Computed values

transition-state theory on rev-vdW-DF2//r2SCAN+rVV10 gives (benzene)(1,3-cyclohexadiene)ruthenium adsorbed on bare TiN(100) (1.16 nm² cell) (remark: not checked against measurements; the adsorbed molecule has a nearly broken bond) a Arrhenius activation energy of molecular desorption (250 °C) of 0.85 eV, a log10 of the rate constant of molecular desorption in s⁻¹ (150 °C) of 8.4, a log10 of the rate constant of molecular desorption in s⁻¹ (250 °C) of 10.4, a log10 of the rate constant of molecular desorption in s⁻¹ (350 °C) of 11.7 and a log10 of the rate constant of molecular desorption in s⁻¹ (450 °C) of 12.6. transition-state theory on r2SCAN+rVV10 predicts that HfCl4 adsorbed on a full inhibitor layer of benzaldehyde (bound by benzaldehyde → C7H5O* + ½ H2; 2.5 per nm²), less one molecule per cell, on bare Ru(0001) (1.57 nm² cell) (remark: not checked against measurements; with estimated vibrations) has a Arrhenius activation energy of molecular desorption (250 °C) of 1.57 eV, a log10 of the prefactor of molecular desorption in s⁻¹ (250 °C) of 17.6, a log10 of the rate constant of molecular desorption in s⁻¹ (150 °C) of -1.1, a log10 of the rate constant of molecular desorption in s⁻¹ (250 °C) of 2.4 and a log10 of the rate constant of molecular desorption in s⁻¹ (350 °C) of 4.9. transition-state theory on rev-vdW-DF2//r2SCAN+rVV10 predicts that WCl5 adsorbed on a full inhibitor layer of butanethiol (bound by BuSH → C4H9* + S* + ½ H2; 2.7 per nm²) on bare W(110) (1.48 nm² cell) (remark: not checked against measurements; it binds more strongly between the inhibitors; the adsorbed precursor is ionized, so this holds only at about one per cell; with estimated vibrations) has a Arrhenius activation energy of molecular desorption (400 °C) of 1.14 eV, a log10 of the rate constant of molecular desorption in s⁻¹ (250 °C) of 5.9, a log10 of the rate constant of molecular desorption in s⁻¹ (400 °C) of 8.4 and a log10 of the rate constant of molecular desorption in s⁻¹ (550 °C) of 10.0. transition-state theory on HSE06-D3(BJ)//r2SCAN+rVV10 predicts that MoCl5 adsorbed on a full inhibitor layer of benzotriazole (bound by benzotriazole + NH2* → C6H4N3* + NH3; 3.4 per nm²) on amorphous Si3N4 with surface densities of 4.3 NH2 and 4.3 NH per nm² (simulation cell cross-section 1.16 nm²) (remark: not checked against measurements; one patch of a glass that a learned potential made; the slab has a lower form; with estimated vibrations) has a Arrhenius activation energy of molecular desorption (400 °C) of 0.69 eV, a log10 of the rate constant of molecular desorption in s⁻¹ (250 °C) of 9.9, a log10 of the rate constant of molecular desorption in s⁻¹ (400 °C) of 11.4 and a log10 of the rate constant of molecular desorption in s⁻¹ (550 °C) of 12.3. transition-state theory on ωB97M-V//r2SCAN+rVV10 predicts that isopropoxodimethylaluminium adsorbed on a full inhibitor layer of acetic acid (bound by AcOH + OH* → C2H3O2* + H2O; 3.4 per nm²) on amorphous SiO2 film surface with an areal OH density of 4.1/nm² (simulation cell cross-section 1.45 nm²) (remark: not checked against measurements; one patch of a glass that a learned potential made; the slab has a lower form; with estimated vibrations) has a Arrhenius activation energy of molecular desorption (250 °C) of 1.38 eV, a log10 of the rate constant of molecular desorption in s⁻¹ (150 °C) of 4.2, a log10 of the rate constant of molecular desorption in s⁻¹ (250 °C) of 7.3 and a log10 of the rate constant of molecular desorption in s⁻¹ (350 °C) of 9.5. transition-state theory on ωB97M-V//r2SCAN+rVV10 gives (dimethylamino)trimethylsilane adsorbed on amorphous HfO2 bearing 6.7 fluorine atoms per square nanometer (simulation cell cross-section 1.19 nm²) (remark: not checked against measurements; one patch of a glass that a learned potential made; the slab has a lower form) a Arrhenius activation energy of molecular desorption (250 °C) of 1.53 eV, a log10 of the rate constant of molecular desorption in s⁻¹ (150 °C) of 1.2, a log10 of the rate constant of molecular desorption in s⁻¹ (250 °C) of 4.7, a log10 of the rate constant of molecular desorption in s⁻¹ (350 °C) of 7.0 and a log10 of the rate constant of molecular desorption in s⁻¹ (450 °C) of 8.7. transition-state theory on r2SCAN+rVV10 gives MoF6 adsorbed on amorphous Al2O3 bearing 7.2 fluorine atoms per square nanometer (simulation cell cross-section 1.11 nm²) (remark: not checked against measurements; a lower, reacted state exists; includes a rearrangement of the surface; one patch of a glass that a learned potential made; the slab has a lower form) a Arrhenius activation energy of molecular desorption (250 °C) of 2.10 eV, a log10 of the prefactor of molecular desorption in s⁻¹ (250 °C) of 18.0, a log10 of the rate constant of molecular desorption in s⁻¹ (150 °C) of -7.1, a log10 of the rate constant of molecular desorption in s⁻¹ (250 °C) of -2.3, a log10 of the rate constant of molecular desorption in s⁻¹ (350 °C) of 1.0 and a log10 of the rate constant of molecular desorption in s⁻¹ (450 °C) of 3.3.